Computed values

Q: What does r²SCAN+rVV10 give for the band of the Ge-H stretch of GeH bonded to Ge and two Si (one mode per cell) at the reacting site after the step NH3(g) → NH2* + H* (at the two atoms of one dimer (bare Ge and bare Ge)) on Si(001)-(2×1) slab with the remaining surface sites passivated by hydrogen (lateral cell size 2.4 nm²) (remark: the product may have lower forms)?
A: The harmonic wavenumber is 2074 cm-1, the anharmonic wavenumber (Morse estimate) is 1994 cm-1 and the harmonic wavenumber with D in place of H is 1477 cm-1.